crystal, space group, case, method, remark, result
gaseous HfCpH, -, name: (cyclopentadienyl)hydridohafnium, binary-encounter-Bethe (BEB) theory on Hartree-Fock orbitals with an ωB97M-V threshold, not checked against measurements; Hartree-Fock's electronic state may differ from DFT's; a ground state's spin is unsure; spin-contaminated; a structure keeps a stray imaginary mode, total electron-impact ionization cross section at 8 eV 0.602 Å²; total electron-impact ionization cross section at 10 eV 1.56 Å²; total electron-impact ionization cross section at 12 eV 3.16 Å²; total electron-impact ionization cross section at 15 eV 5.24 Å²; total electron-impact ionization cross section at 20 eV 8.69 Å²; total electron-impact ionization cross section at 30 eV 13.2 Å²
dissociation of adsorbed MoI into adsorbed Mo and I on Mo(110) with 8.0 preadsorbed O atoms per nm², -, in-plane cell area 1.12 nm², r2SCAN+rVV10//rev-vdW-DF2, "this method puts whole depositions too far uphill; the layer rearranges into a higher form than its reference, and a lower one may exist", reaction energy (each species adsorbed separately) 0.33 eV
ScF₃(100) (5-fold-coordinated site), -, "reaction ScBr2* + F* + HBr(g) → ScBr3* + HF(g) at a top Sc atom (originally bonded to 5 F), surface area of 1.62 nm² per cell", HSE06-D3(BJ)//r2SCAN+rVV10, not checked against measurements; a state may be metastable, reaction energy of the ligand's uptake 0.57 eV
H-terminated Si(110) (apart from the reaction site), -, "band of the antisymmetric stretch of H bonded to two Si (one mode per cell) at the reacting site after the step SiH3* → SiH* + H2(g) (at two bonded surface atoms (Ge-SiH3 and Ge-H)), in-plane cell area of 1.3 nm²", PBEsol, not checked against measurements; the product may have lower forms, "infrared intensity (per cell, field normal to the surface) 52 km/mol"
the reaction Cu(acac)2* + H* → Cu(acac)* + Hacac* on Cu(111), -, "Hacac: acetylacetone (enol), acac: acetylacetonate", rev-vdW-DF2, "the saddle is only one stage's, and another may be higher; DFT didn't follow the whole path", Cu-O distance in the transition state (breaking bond) 2.03 Å; O-H distance in the transition state (forming bond) 1.48 Å; magnitude of the transition state's imaginary frequency (rigid slab) 793 cm-1; net Bader charge on the adsorbate in the transition state -0.37 e; zero-point correction to the forward barrier -0.04 eV
clean Ru(0001) surface, -, "reaction Ru(PhEt)(Et-chd) → Ru(PhEt)* + Et-chd* (Ru(PhEt)(Et-chd) = (1-ethyl-1,4-cyclohexadiene)(ethylbenzene)ruthenium) at a full inhibitor layer of trimethoxy(propyl)silane (bound by Si(nPr)(OMe)3 → SiC6H15O3* + ½ H2; 1.9 per nm²), A = 1.57 nm² per cell", r2SCAN+rVV10, "not checked against measurements; a spectator ligand has slipped on or left its metal; the inhibitors move aside, over an unknown barrier", reaction energy (from the separated reactants to the adsorbed products) 0.24 eV
a-InSnO_x (In:Sn = 9:1), -, -, HSE06, a learned potential made the glass; not checked against measurements, share of the highest filled state on In 5 %; share of the highest filled state on Sn 0 %; share of the highest filled state on O 94 %
hydroxylated α-Al₂O₃(0001) (15.3 bridging OH/nm²), -, "C atom (in C10H14IrO4; bonded to H and 2 C; C-C 1.40 Å) of the adsorbed product of the step O-H* + Ir(acac)3 → O-Ir(acac)2* + Hacac, areal coverage of 0.73 per square nanometer", PBEsol ΔSCF on r2SCAN+rVV10 geometries, not checked against measurements; the product may have lower forms, core-level C 1s binding-energy shift (relative to C bonded to H and 2 C in gaseous Ir(acac)3) -0.70 eV
4H-carborundum, "P6₃mc, no. 186", "Ni diffusing interstitially, path: the lowest for long-range travel within one plane, charge 0", HSE06, not checked against measurements, migration barrier 1.81 eV; migration volume (positive if pressure raises the barrier) 4.8 Å³; slope of the migration barrier with tensile biaxial strain in the (001) plane -36 meV/%; slope of the migration barrier with tensile strain under uniaxial stress along [100] (minimum over orientations) -62 meV/%; slope of the migration barrier with tensile strain under uniaxial stress along [100] (maximum over orientations) 10 meV/%
elementary step H₂O* + Cl* → HCl* + OH* on Al/Co-terminated CoAl(110), -, -, r2SCAN+rVV10//rev-vdW-DF2, the same calculation in rev-vdW-DF2 missed its lab check; the slab's lower magnetic state isn't used, activation barrier from the separately adsorbed reactants 0.98 eV
reaction HMe-amd* → Me-amd* + H* on Ni/Si-terminated NiSi(111), -, "HMe-amd: N,N'-dimethylacetamidine, Me-amd: N,N'-dimethylacetamidinate", RPBE//rev-vdW-DF2, not checked against measurements, reaction energy (each species adsorbed separately) -0.48 eV
bare W(110) surface, -, "ordered monolayer of the carboxylic acid C12H24O3 (R-COOH → RCOO* + ½ H2, R = 11-hydroxyundecyl), molecules packed at 4.04 per nm², 2 to a cell", rev-vdW-DF2, -, number of gauche bonds in the tails 0 per cell; mean number of bonds to the surface 2 per molecule; mean bond length from the molecule's O to the surface's W 2.10 Å
polar orthorhombic (Pca21) Hf0.5Zr0.5O2 with Sc on 6.25% of the cation sites and compensating vacancies on 1.56% of the O sites, -, "(111) film at +2% biaxial strain, one quasi-random Hf15Zr15Sc2O63 cell, uniform polarization reversal with oxygen crossing the cation planes, through Pbcm", r2SCAN+rVV10, -, volume per cation site (at the transition state) 33.76 Å³; calculated band gap (at the transition state) 3.88 eV
a shorted capacitor of polar (Pca21) Hf0.5Zr0.5O2 (111) between N-ended VN(111) electrodes, -, "6 cation planes thick, ordered alloy, rock-salt VN strained to fit the film, abrupt single-domain model, polarization counted from cubic fluorite", r2SCAN+rVV10, not checked against measurements, lower principal strain of the electrode to fit the film (positive if tensile) -6.9 %; higher principal strain of the electrode to fit the film (positive if tensile) -4.4 %
amorphous SiO₂ surface with an OH density of 4.1 nm⁻², -, "reaction [C4H10O3P]* + Ru(chd)(CO)3 → [C4H10O3P]Ru(chd)(CO)2* + CO (Ru(chd)(CO)3 = tricarbonyl(1,3-cyclohexadiene)ruthenium) at a full inhibitor layer of butylphosphonic acid (bound by BuPO3H2 + OH* → PC4H10O3* + H2O; 3.4 per nm²), less one molecule per cell,, 1.45 nm² supercell, gas pressure 10 Pa", transition-state theory on optB88-vdW//r2SCAN+rVV10, not checked against measurements; no saddle was found; one patch of a glass that a learned potential made; the products lie above the transition state; the slab has a lower form; with estimated vibrations, log10 of the reaction probability per collision (250 °C) -8.0
gas-phase reaction Si(CH3)3(OCH3) + Si(O)(OSiH3)3 → Si(CH2)(CH3)2(OCH3) + Si(OH)(OSiH3)3, -, "second reactant: a molecular model of a non-bridging oxygen, which is an Si-O radical; surface modeled: silica", transition-state theory with Eckart tunneling on PW6B95-D3(BJ)//ωB97X-D3(BJ), "not checked against measurements; overstated, as the saddle lies below the reactants", "log10 of the rate constant in cm³ molecule⁻¹ s⁻¹ (100 °C, high-pressure limit) -13.5; log10 of the rate constant in cm³ molecule⁻¹ s⁻¹ (200 °C, high-pressure limit) -14.4; log10 of the rate constant in cm³ molecule⁻¹ s⁻¹ (300 °C, high-pressure limit) -14.9; log10 of the rate constant in cm³ molecule⁻¹ s⁻¹ (400 °C, high-pressure limit) -15.2"
Al₂O₃/In₀.₅Ga₀.₅As(001) with the substrate ending in a cation plane, -, O atom (bonded to 3 Al at 1.72 to 1.86 Å; 1.7 Å into the amorphous Al2O3 from the interface) in a stack, PBEsol ΔSCF on HSE06 geometries, atoms' shifts narrowly missed their lab check; one small model of the interface; the alloy is an ordered stand-in, core-level O 1s binding-energy shift (relative to the mean line inside the amorphous Al2O3) -1.09 eV; initial-state part of the O 1s shift (relative to the mean line inside the amorphous Al2O3) -0.90 eV; final-state (screening) part of the O 1s shift (relative to the mean line inside the amorphous Al2O3) -0.19 eV
bare TiN(100), -, "MoOCl4 adsorbed on a full inhibitor layer of butylphosphonic acid (bound by BuPO3H2 → PC4H10O3* + ½ H2; 5.6 per nm²), 1.78 nm² cell", transition-state theory on optB88-vdW//r2SCAN+rVV10, "not checked against measurements; each molecule is taken to wait as the bound ion; the adsorbed precursor is ionized, so this holds only at about one per cell; with estimated vibrations", Arrhenius activation energy of molecular desorption (400 °C) 1.27 eV; log10 of the rate constant of molecular desorption in s⁻¹ (250 °C) 4.3; log10 of the rate constant of molecular desorption in s⁻¹ (400 °C) 7.1; log10 of the rate constant of molecular desorption in s⁻¹ (550 °C) 8.8
amorphous In-Ga-Zn oxide (In:Ga:Zn = 1:1:2), -, "Zn atom (neighbours O at 1.93, 1.98, 2.09 and 2.25 Å; nearest metal Zn at 2.87 Å; 1.9 Å from the defect) at an O vacancy (charge +1; the missing O was bonded to 1 In and 2 Zn; nearest metals Zn at 1.9 Å, In at 2.0 Å, Zn at 2.4 Å, Zn at 2.8 Å and In at 3.4 Å)", HSE06 on r2SCAN geometries, a learned potential made the glass; this form is never the stable one in HSE06, net s spin on the atom (in its PAW sphere) 0.015 electrons; net p spin on the atom (in its PAW sphere) 0.021 electrons; net d spin on the atom (in its PAW sphere) 0.013 electrons
"bilayer WSe₂ (0° twist, sliding from AbA BcB to AbA CaC)", -, "out-of-plane pressure of 2 GPa, stacking labeled bottom to top, anions in uppercase", optB86b-vdW, not checked against measurements; sensitive to the choice of valence shells, sliding barrier 28.79 meV per unit cell; sliding barrier per area 3.059 meV/Å²; peak interlayer shear stress 810 MPa
Sb⁺ production in the gas phase through e⁻ + SbF → Sb⁺ + F + 2e⁻, -, -, PBE0-D3(BJ)//ωB97X-D3(BJ), not checked against measurements; an atom's spin-orbit lowering may be too small, thermochemical threshold energy at 0 K 12.81 eV
gas-phase DI channel e⁻ + SeI₂ → 2e⁻ + SeI⁺ + I, -, -, PBE0-D3(BJ)//ωB97X-D3(BJ), not checked against measurements, thermochemical threshold energy at 0 K 10.30 eV
acetylacetone (enol) adsorbed on bare β-Si3N4(0001), -, "coverage 0.67 per nm², intact", RPBE-D3//r2SCAN+rVV10, "not checked against measurements; the surface is metastable, as it has a lower form; at best metastable, as a reacted form is lower in r2SCAN+rVV10", adsorption energy (negative if bound) -3.12 eV
reaction Rh(C2H4)2(acac)* → Rh(CH3C(O)CHC(CH2)O)(C2H4)2* + H* on Rh(111) precovered with 23.5 B per nm², -, "1.57 nm² cell, acac: acetylacetonate", RPBE//rev-vdW-DF2, the surface itself rearranges; the layer rearranges into a lower form than its reference; the layer has a lower arrangement that the search missed; the search may have missed a lower arrangement of the layer, reverse activation barrier from the separately adsorbed products 2.80 eV